Calculated properties

| Compound | Space group | System | measured | Method | Remark | Result |
|---|---|---|---|---|---|---|
| orthorhombic Cu1 Mg1 O4 Pd1 | Imma, #74 | - | - | HISS | - | theoretical widest gap in the density of states around E_F 2.793 eV; theoretical E_LUMO − E_HOMO 2.793 eV; highest spin moment of any atom 0.783 μB |
| cubic Cu1 Ir7 | Fm3̄m, #225 | - | - | r²SCAN+SOC | - | electronic DOS in a window of about ±0.4 eV centered on the Fermi energy 1.114 states/eV per atom |
| FeCoPtNi | I-4m2 | (100) surface, 3.7 Å film | - | MS-B86bl | - | electronic DOS in a window of about ±0.2 eV centered on the Fermi energy 0.980 states/eV per atom; highest spin moment of any atom 3.212 μB |
| monoclinic ordered ZrPtSi₀.₇₅Ge₀.₂₅ | Pm, #6 | - | - | PET-OMat-S (machine-learned potential) | - | mean atomic volume 16.7 A^3/atom |
| cubic Ni1 V7 | Im3̄m, #229 | point defect Cu_Ni, 1 out of 4 | - | rev-vdW-DF2 | doubtful: it includes the strain energy of another functional's geometry | energy of substitution 0.82 eV |
| cubic thallium(I) chloride | Fm3̄m, #225 | - | TlCl (CsCl structure, Pm-3m): band gap 3.25 eV (4.2 K, indirect, X6+ to R6-) | evGW0@r²SCAN | - | theoretical VBM–CBM gap 4.14 eV |
| SrCaCd2P3 | Cm | - | - | PBEsol+D3(BJ) | doubtful: it includes the strain energy of another functional's geometry | energy relative to the composition-weighted average of Sr₂Cd₂P₃ and Ca₂Cd₂P₃ in their C2/m forms 7.198 meV/atom |
| (110)-oriented tetragonal Co5 Cu1 Ti4 surface | P4/mmm, #123 | 8.4 Å thin film | - | PBEsol | - | work function 4.43 eV |